Within GGA-PBEsol, Nb2CoRuAl (space group C2/c) is found to have an enthalpy of formation of -0.2 eV per atom.

Within PET-OMat-S (machine-learned potential), a neutral Pd-on-Se antisite defect (PdSe) (3-fold site) in a sheet of Pd2Se3 (20-atom cell, Pd-rich) is found to have a ΔE_f of 1.1 eV.

ScInW2O8 (space group P-3m1, trigonal) was studied in N12 (remark: doubtful: it includes the strain energy of another functional's geometry), where its enthalpy of formation equals -2.2 eV per atom.

A neutral Mn-on-Te antisite defect (MnTe) in MnCu3Te4 (space group P-43m, cubic) (32-atom cell) was studied in HSE, where its total magnetic moment per cell equals 15.86 Bohr magnetons and its largest single-site spin moment (m_max) equals 4.540 Bohr magnetons.

Ca2Mg25Sc18Ru9 (space group Cmmm, orthorhombic) (middle pair) was studied in r²SCAN, where its electronic DOS in a window of about ±0.4 eV centered on the Fermi energy equals 0.432 states/eV per atom.

Substitutional Ni on the Au site (Ni_Au) (site 1 of 2) in VAu3 (space group I4/mmm, tetragonal) (1 in 24) was studied in r²SCAN, where its a-axis lattice constant equals 4.103 Å, its c equals 7.913 Å, its average nearest-neighbor distance at the 12-coordinate dopant site equals 2.800 Å and its relative change in volume per atom equals -1.359 %.

Within r2SCAN+rVV10, the (010) surface of Na2CrF4 (space group P21/c) (14.0 Å film) is found to have a calculated band gap of 1.7 eV.

Ga2GeSe (space group I-42d, tetragonal) was studied in r²SCAN, where its enthalpy of formation equals -0.4 eV per atom.

HfZr2TiN4 (11-20) (space group P-6m2, hexagonal) (7.7 Å film) was studied in GGA-PBEsol, where its electronic DOS in a window of about ±0.2 eV centered on the Fermi energy equals 0.558 states/eV per atom.

Within GGA-PBEsol, substitutional Cd on the Au site (CdAu) in Au3NbTe4 (space group P-43m, cubic) (1 in 12) (remark: doubtful: the moment doesn't fit the electron count, so bands are partly filled on this k-mesh) is found to have a total magnetic moment per cell of 0.507 Bohr magnetons and a largest single-site spin moment (m_max) of 0.156 Bohr magnetons.

Within DFT-LDA, a neutral Ni vacancy in Mg2NiAg (space group P4/mmm) (32-atom cell) is found to have an electronic DOS in a window of about ±0.4 eV centered on the Fermi energy of 0.407 states/eV per atom.

Within r²SCAN, a neutral N interstitial in YSc2InN4 (space group Pmmm) (32-atom cell) is found to have a max. displacement of host atoms of 0.642 Å.

HfPt2Au (110) (space group P4/mmm, tetragonal) (9.7 Å film) was studied in r2SCAN+SOC, where its calculated band gap equals 0.0 eV.

A two-dimensional structure of magnesium molybdate (MgMoO4) (space group C2/c, monoclinic) (1 layer) was studied in MGGAC, where its electron affinity (EA) equals 4.8 eV.

The (001) surface of K2Ag2GeS4 (space group Fddd) (15.5 Å film) was studied in HSE, where its mean nearest-neighbour distance equals 2.499 Å, its film thickness (nucleus to nucleus) equals 13.34 Å and its smallest interatomic separation equals 2.221 Å.

Within HSE, a neutral Al vacancy (VAl) (site 3 of 3) in La2Pt3Al4Sn (space group P-4m2, tetragonal) (30-atom cell, from the pure elements) (remark: doubtful: it includes the strain energy of another functional's geometry) is found to have a ΔE_f of 1.3 eV.

Sb2Se3S (space group Cm, monoclinic) was studied in PET-OMat-S+D3(BJ) (machine-learned potential), where its enthalpy of formation equals -0.2 eV per atom.

A neutral Pt-on-Ti antisite defect (PtTi) (site 2 of 2) in Ti2Pt2Se7Te (space group Pm, monoclinic) (24-atom cell) was studied in HSE, where its electronic DOS in a window of about ±0.4 eV centered on the Fermi energy equals 0.141 states/eV per atom.

Substitutional vanadium on the W site in Mg3WO6 (space group P2_1/c, monoclinic) (1 in 4) was studied in GGA-PBEsol, where its total magnetic moment per cell equals 0.908 Bohr magnetons and its largest single-site spin moment (m_max) equals 0.170 Bohr magnetons.

CaPtAuAl2 (space group Fmm2, orthorhombic) was studied in HSE, where its elastic Debye temperature θ_D equals 207.6 K.

La6Ir2CoAu (space group R3, rhombohedral) was studied in HSE, where its electronic DOS in a window of about ±0.4 eV centered on the Fermi energy equals 0.634 states/eV per atom.

Within MS0, K2TiBr4I2 (001) (space group C2/m, monoclinic) (18.7 Å film) is found to have an electron affinity (EA) of 4.4 eV.

MgNi4Ga3 (space group R-3m, rhombohedral) was studied in GGA-PBEsol, where its incompressibility equals 150 GPa.

Within PBEsol+DMFT, YFeGe (space group I4/mmm, tetragonal) is found to have a largest local d moment surviving at long times in the paramagnet of 0.442 Bohr magnetons and a highest instantaneous on-site magnetic moment of the d electrons of 1.795 Bohr magnetons.

IrAu5 (space group P-1) was studied in GGA-PBEsol, where its cell volume per atom equals 16 Å^3/atom.

Within r²SCAN, magnesium zirconate (MgZrO3) (space group R-3, rhombohedral) is found to have an a-axis lattice constant of 5.335 Å and a c of 14.12 Å.

Within DFT-LDA, Al4Ti3C6 (space group R-3m) (remark: doubtful: it includes the strain energy of another functional's geometry) is found to have an enthalpy of formation of -0.4 eV per atom.

The (10-10) surface of Mn2AlO6 (space group P-31m) (8.1 Å film) was studied in HSE (remark: doubtful), where its electron affinity (EA) equals 5.9 eV.

Within r²SCAN, CaPd2NiGa4 (10-10) (space group R-3m, rhombohedral) (4.8 Å film) is found to have a surface energy of 1.1 J m⁻².

Within GGA-PBEsol, the (101) surface of FeRh4 (space group I4/mmm) (7.9 Å film) (remark: not the ground state) is found to have a surface energy of 2.8 J m⁻².

Within HISS, half-Heusler LuPtSb (110) (space group F-43m, cubic) (11.4 Å film) is found to have a calculated lowest direct band-gap energy E_dir of 0.186 eV.

A neutral O interstitial in HfTa3C2 (space group P63/mmc) (48-atom cell, from the pure elements) was studied in HSE (remark: doubtful: it includes the strain energy of another functional's geometry), where its ΔE_f equals -4.5 eV.